Calculated properties

With r²SCAN-D4/SMD//B3LYP-D4, we obtain for the aqueous cleavage of the Ge-Si bond of Ge(OSiH3)2(SiH3)-SiH3 (a cluster model of SiGe under its native oxide) by OH⁻ (3 further explicit waters, etchant at 1 mol/L, associative path) (remark: this method missed its lab check; rough, as its top isn't a saddle; ωB97M-V's barriers for Ge and SiGe are far above those from measured etch rates) a maximum Gibbs energy rise from the reactants or any minimum to a later transition state at 25 °C of 79.2 kJ/mol and a log10(k_Eyring/s⁻¹) per bond at 25 °C with 1 mol/L etchant of -1.1.
With rev-vdW-DF2//r²SCAN+rVV10, we obtain for the reaction O-SiMe2(NMe2)* + O3 → O-SiMe(NMe2)(CH2-OOOH)* (oxidant's insertion; following O-H* + SiMe2(NMe2)2 → O-SiMe2(NMe2)* + HNMe2; the grafted Si is bonded to one O of the surface) on hydroxylated (101) surface of α-cristobalite SiO2, 4.9 OH nm⁻², all single silanols (1.63 nm² cell) (remark: not checked against measurements; an electron probably moves on adsorption; the surface has already gained unpaired spins) a reactant adsorption energy (negative if bound) of -0.44 eV.
Calculations on anatase TiO2 with 4 Ge for Ti in 8 formula units (one quasi-random cell, stress-free, space group P2221, the ideal anatase cell's axes a ≤ b) with PBEsol on r²SCAN+rVV10 geometries (remark: not checked against measurements) yield a site-averaged aa component of the Ge Born effective charge tensor of 4.58 e, a mean germanium dynamical effective charge along the b axis of 4.58 e, an average Born effective charge of Ge along the c axis of 4.50 e, a site-averaged aa component of the Ti Born effective charge tensor of 5.74 e, a mean titanium dynamical effective charge along the b axis of 5.74 e and an average Born effective charge of Ti along the c axis of 4.99 e.
With HSE06 hybrid DFT, we obtain for a complex of an oxygen interstitial and a magnesium dopant on a zinc site in monoclinic IGZO in P2/m (Ga and Zn ordered in rows, charge +1, spin 1/2, about Cs symmetry) a summed spin population Σρ(Ga) of 0.00 electrons, a summed spin population Σρ(In) of -0.01 electrons, a summed spin population Σρ(Mg) of 0.00 electrons, a summed spin population Σρ(O) of 1.01 electrons and a summed spin population Σρ(Zn) of 0.00 electrons.
With ωB97X-D3(BJ), we obtain for gaseous MoCl2(PMe3)2⁻ (doublet, anion of: dichlorobis(trimethylphosphine)molybdenum) (remark: a ground state's spin is unsure) an energy of zero-point vibrations of 6.306 eV.
With r²SCAN+rVV10 on rescaled rev-vdW-DF2 geometries, we obtain for an adsorbed F atom on the Ru(0001) surface (1.7 F atoms/nm², most stable site) (remark: the same calculation in rev-vdW-DF2 missed its lab check on pure metals) an adsorption energy (F taken from gaseous HF minus ½ H2, negative if exothermic) of -0.57 eV.
With r²SCAN+rVV10, we obtain for Mg:ZnO (layered hexagonal, held planar, 25 cat.% Mg, full dopant columns along [0001]) (stress-free, Zn36Mg12O48 cell) (remark: not checked against measurements) a relative energy (wurtzite phase = 0) of 61.1 meV per formula unit.
Calculations on adsorbed Ta(NH2)(HF)F2 on ε-TaN(10-11) (N termination) with rev-vdW-DF2 (remark: some starts fell apart, so it may be short-lived) yield a d(Ta_ads–N_surf), shortest of 1.97 angstrom, a minimum Ta-Ta bond length between adsorbate and surface of 2.87 angstrom, a d(F_ads–Ta_surf), shortest of 2.10 angstrom, a d(N_ads–Ta_surf), shortest of 2.32 angstrom, a longest Ta-F bond length in the adsorbate of 2.31 angstrom and an intramolecular F–H bond length of the adsorbed species of 1.03 angstrom.
Calculations on polar orthorhombic (Pca21) ZrO2 with Ca on 3.12% of the cation sites and compensating vacancies on 1.56% of the O sites ((001) film at +2% biaxial strain, one quasi-random Zr31CaO63 cell, uniform polarization reversal with oxygen crossing the cation planes, through Pbcm) with HSE06 on r²SCAN+rVV10 geometries (remark: not checked against measurements) yield a barrier height for polarization switching of 177.1 meV per formula unit.
Calculations on CH3 on an otherwise clean Mo(110) surface (coverage 0.89 per nm², intact) with r²SCAN+rVV10 yield a Bader charge on the adsorbate (net, positive for electron loss) of -0.55 e, a ΔΦ of -0.28 eV and an absolute value of the Hirshfeld magnetic moment on the adsorbate of 0.00 Bohr magnetons.
With r²SCAN+rVV10, we obtain for Al-doped rutile TiO2 with 1 Al replacing Ti and 1 interstitial H per 8 formula units (lowest arrangement found, stress-free, space group P1) (remark: not checked against measurements) a Ti effective coordination number of 5.7, a maximum Ti displacement from the ideal position of 0.23 angstrom, a maximum O displacement from the ideal position of 0.22 angstrom, a mean H–X distance (X = bonded atom) of 0.979 angstrom, a minimum first-shell bond length R_min of H of 0.979 angstrom and a H effective coordination number of 1.
Calculations on C migration by the interstitial mechanism in Rh in Fm-3m (at the highest saddle for diffusion in three dimensions, C next to 4 Rh) with r2SCAN meta-GGA yield a minimum C-Rh distance of 1.83 angstrom, a distance from C to the nearest ideal Rh lattice site of 1.56 angstrom and a site-to-site distance d for the C jump of 1.64 angstrom.
Calculations on the gas-phase dissociative electron attachment e⁻ + n-C6H14 → CH3CH2CHCH2CH2CH3 + H⁻ (parent molecule: hexane) with r²SCAN-D4//ωB97X-D3(BJ) (remark: not checked against measurements) yield a thermochemical threshold E_th(0 K) of 3.25 eV.
With HSE06 hybrid DFT, we obtain for an interstitial molybdenum atom in corundum (aluminum oxide) (remark: a lower state may be missing; less sure for a partly filled d or f shell; an unsure finite-size correction; the carriers may be the host's own; a charge may not be stable; the host's gap may be too narrow; the guest may have taken a host atom's site; this method missed its lab check) a (5+/6+) defect level above the top of the valence band of 0.50 eV and a (5+/6+) defect level below the bottom of the conduction band of 7.61 eV.
With optB88-vdW//rev-vdW-DF2, we obtain for the surface reaction CH2NH_ads → CH2_ads + NH_ads on tetragonal WSi2(112), Si termination (remark: not checked against measurements; the surface itself rearranges) a Δ_rE for separately adsorbed species of -0.61 eV.
Calculations on an interstitial carbon atom in beta-silicon nitride (net spin 1 μB at charge +1 and 2 μB at charge 0, in a metastable form at charge +1) with r2SCAN meta-GGA (remark: a lower electronic state was found; from an extrapolated curve; such values missed their lab check) yield a structural relaxation energy of the q = +1 state from the atomic positions of the q = 0 state of 1.62 eV.
Calculations on the reaction WCl5 → WCl4* + Cl* at a full inhibitor layer of acetylacetone (enol) (bound by Hacac → C5H7O2* + ½ H2; 3.4 per nm²) on bare TiN(100) (1.78 nm² cell) with r²SCAN+rVV10 yield a d(W–Cl) of the reacting pair at the TS of 3.16 angstrom and a d(Cl–Ti) of the reacting pair at the TS of 2.43 angstrom.
With r²SCAN+rVV10//rev-vdW-DF2, we obtain for the SiH(ads) layer on TiSi2(131) (C54 phase, Si/Ti-term., a < b < c) (1.11 nm² cell) (remark: not checked against measurements; at best metastable in rev-vdW-DF2) an average formation energy per adsorbate with respect to SiH4 and H2 gases, 10.9 adsorbates/nm² of -0.49 eV.
Calculations on YNiGe3 in Cmmm (r2SCAN structure, axes a < c < b) with r²SCAN+SOC + Boltzmann transport with a constant mean free path (remark: not checked against measurements) yield a transverse orbital magnetoresistance Δρ/ρ at Bλ = 100 T nm (averaged over three axes) of 2.2 %, a transverse orbital magnetoresistance Δρ/ρ at Bλ = 1000 T nm (averaged over three axes) of 62 %, a three-axis-averaged longitudinal orbital magnetoresistance at Bλ = 100 T·nm of 0.84 % and a three-axis-averaged longitudinal orbital magnetoresistance at Bλ = 1000 T·nm of 17 %.
With B2GP-PLYP-D3(BJ)//ωB97X-D3(BJ), we obtain for the gas-phase dissociative electron attachment e⁻ + Mo(PhEt)(CO)2 → Mo(PhEt)(CO)⁻ + CO (PhEt: ethylbenzene) (remark: not checked against measurements) a thermochemical threshold E_th(0 K) of 1.35 eV.
Calculations on gaseous AcOtBu (name: tert-butyl acetate) with ωB97M-V//ωB97X-D3(BJ) (remark: not checked against measurements; the ion is at best metastable) yield an adiabatic EA (anion relaxes to weakly associated fragments) of -0.22 eV and a VDE (fragmented anion, loosely held together) of 2.93 eV.
With r²SCAN-D4//ωB97X-D3(BJ), we obtain for gaseous Nb(NMe2) (name: (dimethylamido)niobium) (remark: not checked against measurements) a vertical IP of 6.35 eV, an adiabatic ionisation potential (AIP) of 6.11 eV, a vertical EA of 0.31 eV, an adiabatic electron affinity (AEA) of 0.34 eV and a vertical detachment energy of the anion of 0.34 eV.
With harmonic transition-state theory on RPBE//rev-vdW-DF2, we obtain for the SiH2CH3* → CH3* + SiH2* step on Si-terminated RhSi(011), MnP prototype, with b < a < c a log10 k_f(200 °C) in s⁻¹ of 4.0, a log10 k_f(300 °C) in s⁻¹ of 5.5, a log10 k_f(400 °C) in s⁻¹ of 6.6 and a base-10 logarithm of the per-site reverse rate constant in s⁻¹ at 300 °C and unit coverages of 4.0.
With harmonic transition-state theory on optB88-vdW//rev-vdW-DF2, we obtain for the reaction Mo(Cp)* → Mo* + (Cp)* on Mo/N-terminated β-Mo2N(001) (remark: the same calculation in rev-vdW-DF2 missed its lab check on barriers; no saddle, and the path may rise further) a log10 k_f(200 °C) in s⁻¹ of 2.5, a log10 k_f(300 °C) in s⁻¹ of 4.3, a log10 k_f(400 °C) in s⁻¹ of 5.6 and a base-10 logarithm of the per-site reverse rate constant in s⁻¹ at 300 °C and unit coverages of 11.6.